Calculated properties

At the ωB97M(2)//PBE0-D3(BJ) level, the gas-phase reaction LaCl2(NEt2) → LaCl2 + NEt2 (remark: not checked against measurements) shows a reaction enthalpy for bond cleavage at 298 K of 367.9 kJ/mol.
At the RPBE-D3//r2SCAN+rVV10 level, benzotriazole adsorbed on amorphous HfO2 with 6.7 OH per nm² (coverage 0.84 × 10¹⁴ cm⁻², molecular state) (remark: not checked against measurements; one small patch, and a learned potential made the glass) shows an Ead (negative values indicate attraction to the surface) of -1.26 eV.
According to HSE06+rVV10 on r2SCAN+rVV10 geometries, W adatom on a free-standing 1H-MoS2 monolayer containing a single top-layer S vacancy (where the adatom comes to rest from above, 2D periodic sheet model with 80 atoms) has an absolute HOMO level on the vacuum scale, atom side of -5.52 eV and an absolute LUMO level on the vacuum scale, atom side of -4.19 eV.
At the r2SCAN meta-GGA level, a Ga atom (neighbours O at 1.82, 1.86 and 1.88 Å; nearest metal In at 3.25 Å; 2.13 Å from the defect) with the most spin in its sphere at an O vacancy (charge +1; the missing O was bonded to 1 In and 2 Ga; nearest metals Ga at 2.1 Å, Ga at 2.5 Å, In at 2.6 Å, In at 3.3 Å and Ga at 3.3 Å) in amorphous In-Ga oxide (In:Ga = 2:1) (remark: a learned potential made the glass; it may ionize in a larger cell; this form is never the stable one in HSE06) shows a s-projected atomic spin population (PAW sphere) of 0.114 electrons, a p-orbital spin population in the atom's PAW sphere of 0.096 electrons and a nd↑ − nd↓ in the atom's PAW sphere of 0.000 electrons.
According to r2SCAN meta-GGA, amorphous indium gallium zinc oxide (In:Ga:Zn = 4:1:1 in atomic ratio) with interstitial oxygen (at a site where it rests at charge 0 as a peroxide ion, with O bonded to Zn at 2.08 Å, In at 2.16 Å, and O bonded to In at 2.18 Å, In at 2.31 Å, Zn at 2.36 Å, Fermi level at the conduction band minimum, against ½O2) (remark: a learned potential made the glass; not checked against measurements, and a related check on crystals missed; one site in one model) has a formation energy at charge 0 of 0.51 eV and a formation energy at charge -2 of -0.26 eV.
According to RPBE on r2SCAN geometries, a primary knock-on arsenic atom in GaAs (gallium(III) arsenide) [F-43m, #216] (144-atom simulation box at 0 K, one trajectory at recoil energy 14.3 eV, 4 bonded Ga neighbours, knock-on along [1 0.08 0.09] at 55° to the direction towards one of them, Ga atom 4.5 Å forward along the recoil axis and 1.5 Å off it) (remark: not checked against measurements) has a maximum potential energy along the trajectory relative to the perfect crystal of 11.37 eV.
At the r2SCAN on r2SCAN+rVV10 geometries level, the reaction Si-H + H2O → Si-OH + H2 of one molecule with one Si-H bond in Si-rich hydrogenated amorphous silicon nitride (a-SiN:H, 13 at.% H, Si52N56H16 supercell) (at one 1.49 Å bond picked as typical, with the attacked Si bonded to 1 H, 1 N and 2 Si, and the leaving H to 1 Si) (remark: barely checked against measurements; the glass is a bond-switching model; probably about 0.2 eV too low, to judge by coupled cluster on molecules) shows a reaction barrier measured from the free molecule and the empty glass of 1.73 eV and an activation energy relative to the molecule's lowest-energy state next to the bond of 2.25 eV.
At the PBE0-D3(BJ)//ωB97X-D3(BJ) level, the dipolar dissociation (DD) channel e⁻ + PdOF → F⁻ + [PdO]⁺ + e⁻ (gas phase) (remark: not checked against measurements) shows a thermochemical threshold Eth(0 K) of 9.39 eV.
According to r2SCAN meta-GGA, an H atom (of a hydroxyl; nearest O at 0.970 and 2.34 Å; its O has Ga at 2.05 Å (which has 4 O), Zn at 2.07 Å (4 O), In at 2.28 Å (5 O)) at interstitial H (charge -1; as a hydroxyl; nearest metals Ga at 2.3 Å, Zn at 2.3 Å, In at 2.6 Å, Ga at 2.8 Å and Ga at 3.0 Å) in In-Ga-Zn oxide (amorphous, 1:2:1 metal atomic ratio) (remark: such values missed their lab check, which had only other elements; a learned potential made the glass; it may ionize in a larger cell; metals trap two of the electrons, and in HSE06 such forms are almost never as stable as charge +1) has a NQCC C_Q for ²H of 0.289 MHz and a quadrupolar asymmetry of 0.04.
At the DLPNO-CCSD(T)/CBS//B3LYP-D4 plus ωB97M-V/SMD solvation with no outer waters and a literature proton hydration energy level, the aqueous half-reaction [Pd(OH)2(H2O)4]²⁺ + 2 e⁻ ⇌ [Pd(OH)2(H2O)2] + 2 H2O (remark: the same calculation in ωB97M-V/SMD missed its lab check; the method's mean absolute error on like measurements is 0.29 V) shows a standard electrode potential relative to the standard hydrogen electrode (SHE) of 1.73 V.
According to ωB97M(2) with measured sublimation enthalpies and rev-vdW-DF2's formation energy of the solid, the reaction Ti(N(CH3)2)3Cp(g) + 2 [AlCl3]2(g) + 13/2 H2(g) → Al3Ti(s) + AlHCl2(g) + 3 CH3NCH2(g) + 5/2 C2H4(g) + 10 HCl(g) (remark: the same calculation in ωB97M-V missed its lab check) has an enthalpy of reaction at 298 K of 17.10 eV.
At the r2SCAN+rVV10 on rev-vdW-DF2 geometries level, an ordered monolayer of the thiol C8H18S (R-SH → RS* + ½ H2, R = octyl) on (110) face of bare tantalum (surface density 3.72 molecules per nm², 2 in each cell) (remark: this kind of calculation missed its lab check; such changes were mostly too negative) shows a work-function modification Δϕ due to the coating of -2.28 eV.
At the r2SCAN+rVV10//rev-vdW-DF2 level, CH3C(CH3)CH3* dissociation into CH3CCH3* and CH3* on the N/Ti-terminated TiN(100) surface (remark: not checked against measurements) shows an energy of reaction with all species adsorbed separately of 1.26 eV.
At the transition-state theory on rev-vdW-DF2//r2SCAN+rVV10 level, the reaction [C2H3O]* + Hf(NMe2)4 → NMe2* + [C2H3O]Hf(NMe2)3* (Hf(NMe2)4 = tetrakis(dimethylamido)hafnium) at a full inhibitor layer of acetic acid (bound by AcOH → C2H3O* + O* + ½ H2; 3.9 per nm²) on bare molybdenum(110) (1.54 nm² periodic slab, gas held at 10 Pa) (remark: not checked against measurements; the product can fall back, so it assumes a further step that takes 1 s; with estimated vibrations) shows a log10 of the site-normalised net rate (s⁻¹) at 150 °C, parallel reactions not considered of -14.8, a log10 of the site-normalised net rate (s⁻¹) at 250 °C, parallel reactions not considered of -15.7 and a log10 of the site-normalised net rate (s⁻¹) at 350 °C, parallel reactions not considered of -16.2.
According to one-shot HSE06 on r2SCAN+rVV10 orbitals and geometries, a freestanding Hf0.5Zr0.5O2 membrane with (100) faces and 6 cation layers, derived from the monoclinic P21/c polymorph (alternating Hf and Zr planes, 2 NH3 adsorbed per 27 Å² cell on each surface) (remark: not checked against measurements; the lowest empty level may be a vacuum state; sensitive to the arrangement of H; the k-mesh can miss a band edge) has a mean of the top- and bottom-surface EAs of 0.56 eV and a calculated energy band gap (counting any surface states) of 4.7 eV.
At the PBE0-D3(BJ)//ωB97X-D3(BJ) level, the gas-phase dissociative ionization e⁻ + SnMe3Et → SnMe2Et⁺ + CH3 + 2 e⁻ (remark: not checked against measurements) shows a thermochemical threshold Eth(0 K) of 9.10 eV.